With r2SCAN, we obtain for the (010) face of double perovskite LiLa2SbO6 (outermost layer O, subsurface O, from the bulk band edges) an electron affinity of 1.73 eV.
Calculations on the (010) face of BaMn3(PO4)3 (Imma) (outermost layer a half layer of O, subsurface a half layer of BaPO2, a half layer of O and MnO2, from the bulk band edges) with HSE06 yield an electron affinity of 5.50 eV.
Calculations on the (10-10) face of MnSnVF6 (P-31c) (outermost layer a half layer of Sn2F4, subsurface MnV, from the bulk band edges) with r2SCAN+U yield an electron affinity of 1.94 eV.
Calculations on the (10-10) face of Sr3Se2S (P-3m1) (outermost layer Se (out of SrSe), subsurface Sr (out of SrSe) and SrS, from the bulk band edges) with HSE06 yield an electron affinity of 3.86 eV.
With r2SCAN, we obtain for the (110) face of Cu6TaNbS8 (P-4m2) (outermost layer a half layer of Cu, subsurface 4 S, from the bulk band edges) an electron affinity of 2.88 eV.
With HSE06, we obtain for the (11-2) face of KCrV2O7 (P2/c) (outermost layer a half layer of O, subsurface a half layer of O and O, from the bulk band edges) an electron affinity of 4.64 eV.
With HSE06, we obtain for the (011) surface of YCuHfS4 (Imma) (ending in half a plane of Y over Cu, from the bulk band edges) an electron affinity of 3.09 eV.
Calculations on the (100) face of BaInNbO5 (C2/c) (outermost layer O, subsurface O and BaInNbO, from the bulk band edges) with r2SCAN yield an electron affinity of 3.16 eV.
Calculations on the (10-1) face of BiScS3 (P21/m) (outermost layer S, subsurface ScS, from the bulk band edges) with r2SCAN+rVV10 yield an electron affinity of 4.67 eV.
Calculations on the (10-11) surface of 57R-SiC (R3m) (ending in SiC over SiC, SiC and Si2C2, from the bulk band edges) with r2SCAN yield an electron affinity of 3.67 eV. In experiments on SiC (4H, P63mc), the electron affinity is 3.7 eV.
With r2SCAN+rVV10, we obtain for the (011) face of C14H12CdN8S2 (P-1) (outermost layer H (out of HN), subsurface H (out of CH), H, C (out of CS) and H, from the bulk band edges) an electron affinity of 3.68 eV.
With HSE06, we obtain for the (111) face of CdSc2Se4 (Fd-3m) (outermost layer a half layer of Sc, subsurface Cd, from the bulk band edges) an electron affinity of 3.95 eV.